Task: estimate the HSEsol result for LaAg2Au2 [Immm, #71].
Answer: cell volume per atom 21 Å^3/atom

Task: estimate the DFT-HSE06 result for YHOSe [P21/m, #11] (-3% (001) biaxial strain) (remark: without LO-TO splitting).
Answer: highest-frequency Γ mode without LO–TO splitting 3707 1/cm

Task: estimate the HSE06+D3(BJ) result for BiSbSTeSe [Cm].
Answer: theoretical direct band gap 0.594 eV

Q: What does PET-OMat-S (machine-learned potential) give for Ni2Ga2Al [P-3m1]?
A: The cell volume per atom is 14 Å^3/atom.

Task: estimate the DFT-r2SCAN result for LiLaS2 [R3m, #160].
Answer: hole effective mass (harmonic mean over directions) 0.868 m_e

Q: What does DFT-r2SCAN give for Sr2PtPd3 [R-3m, #166] ((10-10)-plane biaxial strain: +1.6%, cell clamped out of plane)?
A: The lowest zone-centre optic mode frequency (negative when imaginary) is 76.23 1/cm.

Q: What does PET-OMAD-S (machine-learned potential) give for WVSiGe3 [Cm, #8]?
A: The ΔH_f is -0.2 eV atom⁻¹.

Q: What does GW (G0W0@PBEsol) give for TiSiC2 [P-4m2] (+1% uniaxial strain along [001])?
A: The theoretical E_g is 0.8 eV.

Q: What does PET-OMAD-S (machine-learned potential) give for ordered SnSe0.5S1.5 [R-3m, #166]?
A: The cell volume per atom is 24 Å^3/atom.

Task: estimate the DFT-PBEsol result for NaSrCO3F [P-6m2].
Answer: average electron effective mass 0.67 m_e

Q: What does DFT (LDA) give for Mg6SSe5 [C2/m, #12] (remark: doubtful)?
A: The average electron effective mass is 0.29 m_e.

Q: What does SevenNet-0 (machine-learned potential) give for WMoSn [I4/mmm] (at 1.5 GPa) (remark: doubtful: it relaxed to a cell whose proportions differ from the given one's by over 8%; without LO-TO splitting)?
A: The highest-frequency Γ mode without LO–TO splitting is 176 1/cm.